Simulation summary

| compound | space group | system | method | volume [Å³/atom] |
|---|---|---|---|---|
| CdAg2SiSe3Te | Cm, no. 8 | - | DFT-r2SCAN | 27.0 |
| ordered Ba1.5Ca0.5RhO4 | P-3m1, no. 164 | - | DFT-r2SCAN | 16.5 |
| V7Ni | Im-3m | - | MEAM (force field) | 13.2 |
| MnLaSb2 | P4/nmm, no. 129 | - | PET-OMat-S (machine-learned potential) | 26.1 |
| C2Cl4N3P | Cmcm, no. 63 | biaxial ε∥ = -0.5%, (001) plane | PET-MAD-S 1.6+D3(BJ) (machine-learned potential) | 19.1 |
| Fe2TeS6 | P42/mnm, no. 136 | pressure: 10 GPa | DFT-r2SCAN | 16.8 |
| CrCdInBr6 | P312, no. 149 | - | DFT-PBEsol | 30.8 |
| Sr2Ge3O8 | C2/m, no. 12 | - | DFT-HSE06 | 12.6 |